Computed values

Compound & Space group & System & Method & Remark & Result \\
\hline
GaP (110) surface & F$\bar{4}$3m, No. 216 & 19.3 Å thick slab, relaxed (1×1) surface cell, cleaved between planes 1.93 Å apart, both surfaces terminated by Ga and P & r2SCAN & on a k-mesh that may miss the band edges & computed slab band gap including surface states 1.37 eV \\
PbS (110) surface & Fm$\bar{3}$m, No. 225 & 16.9 Å thick slab, relaxed (1×1) surface cell, cleaved between planes 2.11 Å apart, both surfaces terminated by Pb and S & r2SCAN & may depend on the slab's thickness; on a k-mesh that may miss the band edges & computed slab band gap including surface states 1.25 eV \\
Si & Fd$\bar{3}$m, No. 227 & brittle cleavage on a (111) plane containing an interstitial helium layer, 1 He per 4 primitive in-plane unit cells (planar density 1.95 × 10¹⁴ cm⁻²), electrically neutral cell, cleaved between layers initially 2.36 Å apart, He on the relaxed fracture surface & r2SCAN & may depend on the slab's thickness; on a k-mesh that may miss the band edges & computed slab band gap including surface states 0.29 eV \\
amorphous Si2N2O with 1.7 NH2, 3.4 OH and 3.4 NH per nm² & - & recoil ejection of NH2 from the surface, kick along the outward normal to the group NH2 as a whole, which has 1 N-Si bond to the surface and whose N lies 0.66 Å below the highest atom, 1.18 nm² cell at 0 K & r2SCAN & a learned potential made the glass; on a coarse k-mesh that may miss the band edges & computed slab band gap before the recoil 4.48 eV \\